According to transition-state theory on HSE06-D3(BJ)//r²SCAN+rVV10, the reaction Co(CO)3(NO) → Co(CO)2(NO)* + CO (neutral ligand's displacement) on alpha-cristobalite SiO2 (101) surface, single silanol coverage 4.9 /nm² (surface supercell of 1.63 nm²) (remark: not checked against measurements; its electronic state is in doubt) has a log10 of the rate of crossing the barrier in s⁻¹ (from the gas at 1 Torr, per free site, 100 °C) of -8.0, a log10 of the rate of crossing the barrier in s⁻¹ (from the gas at 1 Torr, per free site, 200 °C) of -6.0, a log10 of the rate of crossing the barrier in s⁻¹ (from the gas at 1 Torr, per free site, 300 °C) of -4.6, a log10 of the rate of crossing the barrier in s⁻¹ (from the gas at 1 Torr, per free site, 400 °C) of -3.6, a log10 of the rate constant of crossing the barrier in s⁻¹ (from the adsorbed state, 100 °C) of -2.1 and a log10 of the rate constant of crossing the barrier in s⁻¹ (from the adsorbed state, 200 °C) of 1.2.